{"compound": "wurtzite gallium mononitride", "system": "interstitial Fe atom, net charge: +3, number of unpaired electrons: 5", "method": "PBEsol (partly with r2SCAN force constants) + T-matrix", "remark": "not checked against measurements; the defect's scattering is probably a little low; a charged defect's resonance can depend on the cell's size; leaves out scattering by the defect's spin or reorientation", "lowest phonon scattering resonance frequency (sharp or broad) from phase-shift analysis [THz]": 3.0}
{"compound": "α-cristobalite SiO2(101) with 4.9 single silanols per nm²", "system": "reaction O-TaCl3(OH)* + H2O → O-TaCl2(OH)2* + HCl (co-reactant's ligand exchange; following O-H* + TaCl5 → O-TaCl4* + HCl and then O-TaCl4* + H2O → O-TaCl3(OH)* + HCl; the grafted Ta is bonded to one O and one OH of the surface), 1.63 nm² cell", "method": "rev-vdW-DF2//r2SCAN+rVV10", "remark": "not checked against measurements", "reaction energy after byproduct desorption, relative to the separated reactants [eV]": 0.11, "overall reaction energy at the most favourable site found (isolated reactants → isolated products) [eV]": -0.16, "energy change on going from infinitely separated reactants to surface-bound products, before any desorb [eV]": -0.36, "ΔE_des (gaseous product) [eV]": 0.47}
{"compound": "Rh_1 on Al(100)", "method": "r2SCAN+rVV10", "nearest-neighbour distance to Al at the saddle point for the most facile hop [Å]": 2.39, "h_TS of the easiest hop (zero at the clean surface's outermost atom) [Å]": -0.36, "unsigned Hirshfeld spin moment of the adatom in the transition state for the easiest hop [μ_B]": 0.00}
{"compound": "hydroxylated α-Al2O3(0001), with 15.3 bridging OH per nm²", "system": "reaction O-AlMeCl* + O3 → O-AlCl(OOOMe)* (oxidant's insertion; following O-H* + AlMe2Cl → O-AlMeCl* + CH4; the grafted Al is bonded to one O and two OH of the surface), 1.37 nm² cell", "method": "r2SCAN+rVV10", "difference in zero-point energy between the product and the separated reactants (product minus reactants) [eV]": 0.18}
{"compound": "gaseous HfCp(OH)", "system": "name: (cyclopentadienyl)(hydroxo)hafnium", "method": "binary-encounter-Bethe (BEB) theory on G0W0 levels//ωB97X-D3(BJ)", "remark": "not checked against measurements; spin-contaminated", "⟨σ_ion v⟩ for Maxwellian electrons at kT_e = 2 eV [m³/s]": 2.9e-15, "⟨σ_ion v⟩ for Maxwellian electrons at kT_e = 3 eV [m³/s]": 1.2e-14, "⟨σ_ion v⟩ for Maxwellian electrons at kT_e = 5 eV [m³/s]": 4.8e-14, "⟨σ_ion v⟩ for Maxwellian electrons at kT_e = 10 eV [m³/s]": 1.8e-13}
{"compound": "reaction IrCp(CO)2* + O* → Ir(CO)2* + cyclo[CH(O)CHCHCHCH]* on Ir(111) precovered with 7.4 O per nm²", "system": "A = 1.61 nm²", "method": "harmonic transition-state theory on rev-vdW-DF2", "remark": "this method missed its lab check on clean surfaces' barriers; the barrier may be far too high, as the path may not begin at the reactant's lowest pose; the barrier may be too low, as DFT didn't follow the whole path; a lower path may have been missed; DFT didn't follow the whole path; may be too fast, as any rise to the separated fragments isn't counted", "log10 of the forward rate constant in s⁻¹ at 200 °C, per site at unit coverages": -14.5, "log10 of the forward rate constant in s⁻¹ at 300 °C, per site at unit coverages": -9.7, "log10 of the forward rate constant in s⁻¹ at 400 °C, per site at unit coverages": -6.3}
{"compound": "amorphous indium zinc oxide with an atomic In:Zn ratio of 1:3", "system": "O atom (bonded to 4 Zn; 3.20 Å from the defect) at interstitial H (charge -1; as H on metal; nearest metals Zn at 1.6 Å, Zn at 1.7 Å, Zn at 2.8 Å, Zn at 3.1 Å and Zn at 3.2 Å)", "method": "r²SCAN", "remark": "such values missed their lab check; a learned potential made the glass; usually not the lowest form at this charge; includes a lasting rearrangement of the glass; the sign means little, as η is near 1", "¹⁷O NMR quadrupolar coupling parameter C_Q [MHz]": -3.07, "electric field gradient asymmetry parameter": 0.94}
{"compound": "β-gallia", "space_group": "C2/m", "system": "Be at the Ga position next to an O-site vacancy, charge 0, spin 1/2, on the Ga site with 4 O at a mean 1.84 Å and the O site with 3 Ga at a mean 1.91 Å, about Cs symmetry, nucleus: Ga with 4 O at 1.83 to 1.86 Å, 3.31 Å from the atom with the most spin, mean of 2 alike", "method": "DD-PBE0 on HSE06 geometries", "remark": "this charge is never the stable one; the isotropic part lacks core polarization", "⁶⁹Ga isotropic hyperfine coupling [MHz]": 73.9, "b(⁶⁹Ga) (axial hf term, A∥ = a + 2b) [MHz]": 1.74}
{"compound": "Ru(0001), with a full layer of H in fcc hollows", "system": "S atom (in a molecule with no bond to the surface; bonded to H and C) of intact adsorbed PhSH, coverage 0.99 per nm²", "method": "PBEsol ΔSCF on r2SCAN+rVV10 geometries", "remark": "not checked against measurements; a charge-transfer final state, so the main line may lie higher", "core-level S 2p3/2 binding-energy shift (relative to S bonded to H and C in gaseous PhSH, after adding the adsorbate-free surface's work function) [eV]": -1.10}
{"compound": "Si3H8 adsorbed on silicon-terminated IrSi(011) (lattice axes b < a < c) with a precoverage of 8.9 Cl per nm²", "system": "A = 1.57 nm²", "method": "optB88-vdW//rev-vdW-DF2", "remark": "the same calculation in rev-vdW-DF2 missed its lab check on clean surfaces", "binding energy to the surface (negative if bound) [eV]": -0.56}
{"compound": "h-BN-like Zn0.67Mg0.33O with 4.17% Si and 4.17% compensating vacancies on the cation sublattice, constrained to be planar", "system": "fully relaxed Zn28Mg16Si2O48 supercell, one special quasi-random structure", "method": "GGA-PBEsol", "remark": "not checked against measurements", "relative energy with respect to the wurtzite phase [meV per formula unit]": 36.5}
{"compound": "wurtzite beryllium monoxide", "system": "Li at the Be position, total magnetization (μB): 2 for q = +1, 1 for q = 0", "method": "r²SCAN", "remark": "one charge would lose its carrier to a band; depends on the cell's size; such barriers missed their lab check, and real ones can be far lower", "classical hole capture barrier at charge 0 from the configuration coordinate diagram [eV]": 0.20}